WC run on Sn2CdPbTe4 [No. 139] (remark: doubtful: it includes the strain energy of another functional's geometry) finished: formation enthalpy = -0.29 eV/atom
r2SCAN run on Ru2Ir3Cr [No. 38], uniaxial ε_[010] = -1.5%, ε_⊥ = 0 finished: mean nearest-neighbour distance = 2.626 angstrom, shortest Ru–neighbor distance in the first coordination shell = 2.608 angstrom, maximum distance from Ru to its first-shell neighbors = 2.730 angstrom
r2SCAN+D3(BJ) run on C14H10In2Cl4O4 [No. 2], cell parameters taken from C14H10Al2Cl4O4 (remark: without LO-TO splitting) finished: highest Γ-point phonon frequency = 3215 cm^-1
PBEsol run on Cu3AgSr4 [No. 25], uniaxially strained by -0.5% along [100] finished: density of electronic states g(E) within roughly 0.2 eV on either side of the Fermi level = 0.553 states/eV per atom, E_strain = 0.076 meV per atom, uniaxial stress σ (positive in tension) = -0.143 GPa
PBEsol run on W3MoCu2Co10 [P4/mmm], at 2.5 GPa (remark: doubtful: a reported test of magnetic order or of stability may not show what is said of it) finished: total magnetic moment per atom = 0.13 Bohr magnetons per atom
r2SCAN run on Ta2MoWPt2Al10 [Fmm2], at 5 GPa finished: a-axis lattice constant = 7.352 angstrom, lattice constant b = 7.500 angstrom, lattice parameter c = 17.18 angstrom, calculated density = 9.127 g/cm^3, mean nearest-neighbour distance = 2.632 angstrom, average Ta-site bond length (12 nearest neighbors) = 2.789 angstrom
LDA run on Sn4Ga3AlSe4 [No. 6] finished: calculated band gap = 0.00 eV
vdW-DF-cx run on C26H10N4Te4 [No. 2] finished: calculated band gap = 0.00 eV
LDA run on InPt6Ni [No. 123] finished: density of electronic states g(E) within roughly 0.2 eV on either side of the Fermi level = 1.252 states/eV per atom
r2SCAN+rVV10 run on Sc2SeTe2 [No. 160], (0001) in-plane biaxial strain of +1.2% finished: orientationally averaged effective hole mass (harmonic average) = 0.330 m0, E_strain = 2.342 meV per atom, avg. in-plane stress (+ = tension) = 1.166 GPa
PET-OMat-S (machine-learned potential) run on InW2C [No. 194] finished: polycrystalline shear modulus in the Voigt-Reuss-Hill approximation = 82.47 GPa, modulus of elasticity (Hill average) = 215.9 GPa, elastic stiffness c11 = 294.0 GPa, elastic stiffness c12 = 116.1 GPa, elastic stiffness c13 = 139.2 GPa, elastic stiffness c33 = 322.5 GPa
r2SCAN run on Rb2TiWN4 [I-4], +2% biaxial strain in the (001) plane finished: orientationally averaged effective hole mass (harmonic average) = 0.720 m0, E_strain = 4.329 meV per atom, avg. in-plane stress (+ = tension) = 1.815 GPa
vdW-DF2 run on IrPt5Ge3 [No. 38] finished: density of electronic states g(E) within roughly 0.2 eV on either side of the Fermi level = 0.446 states/eV per atom
r2SCAN+rVV10 run on CuGa2S4 [P-3m1], on the lattice of CrGa2S4 finished: incompressibility = 36 GPa
r2SCAN+SOC run on Fe2Au6Ni [C2/m] finished: total magnetic moment per atom = 0.81 Bohr magnetons per atom
revM06 run on Ga4SeS3 [No. 12], C2/m ordering, 50% unlike pairs (remark: doubtful: it includes the strain energy of another functional's geometry) finished: total energy with respect to the Cm-ordered phase = -1.719 meV per atom
r2SCAN run on InAl4P4As [I-4], on the lattice of GaAl4P4As finished: mean nearest-neighbour distance = 2.359 angstrom, average In-site bond length (4 nearest neighbors) = 2.512 angstrom
PBEsol run on Ni6FeGe [No. 123], uniaxially strained by -0.8% along [001] finished: average volume per atom = 10.8 Å^3/atom
HSE06 run on Mn2GeSn [P4/mmm], on the lattice of Mn2GeAl finished: density of electronic states g(E) within roughly 0.2 eV on either side of the Fermi level = 0.331 states/eV per atom, spin polarization near E_F = -42.86 %, largest local magnetic moment (spin contribution) = 2.866 μ_B
r2SCAN run on WVHf2C4 [No. 12] finished: average V-site bond length (6 nearest neighbors) = 2.166 angstrom
r2SCAN+D3(BJ) run on CTe2 [Cmce], at 4 GPa finished: incompressibility = 20 GPa
EAM (force field) run on PtCo2Fe5 [No. 160], (0001) in-plane biaxial strain of +3% finished: E_strain = 26.17 meV per atom, avg. in-plane stress (+ = tension) = 11.50 GPa
r2SCAN run on SrMnWO6 [P312] finished: incompressibility = 110 GPa
Stillinger-Weber (force field) run on HgCd4S3Se2 [Imm2] finished: lowest optical phonon frequency at Γ (imaginary shown as negative) = 53.19 cm^-1
r2SCAN run on TiWAs2 [Pmc21] finished: density of electronic states g(E) within roughly 0.2 eV on either side of the Fermi level = 0.389 states/eV per atom
PBEsol run on V2Ti2C3 [No. 12], (001) in-plane biaxial strain of -1.5% finished: density of electronic states g(E) within roughly 0.2 eV on either side of the Fermi level = 0.406 states/eV per atom, E_strain = 7.423 meV per atom, avg. in-plane stress (+ = tension) = -7.533 GPa
HSE06 run on SnS [No. 11], (010) in-plane biaxial strain of -1.5% finished: maximum distance from S to its first-shell neighbors = 3.261 angstrom, (010) out-of-plane strain = 0.708 %
r2SCAN run on Ca2Ag [I4/mcm] finished: density of electronic states g(E) within roughly 0.2 eV on either side of the Fermi level = 0.719 states/eV per atom
HSE06 run on Cu2MgI4 [No. 121] finished: elastic stiffness c33 = 24.60 GPa, elastic stiffness c44 = 12.32 GPa, Poisson's ratio (Voigt–Reuss–Hill average) = 0.282, longitudinal sound velocity v_l (polycrystalline) = 2.551 km/s, transverse acoustic velocity v_T in polycrystalline form = 1.404 km/s, Θ_D (elastic) = 144.4 K
HSE06 run on Co4Pd4Si3Ge [No. 6] (remark: doubtful: it includes the strain energy of another functional's geometry) finished: formation enthalpy = -0.47 eV/atom
PBEsol run on Eu2GeN2O2 [No. 164] finished: average volume per atom = 16.0 Å^3/atom
rev-vdW-DF2 run on KHCl2 [No. 166] finished: formation enthalpy = -1.33 eV/atom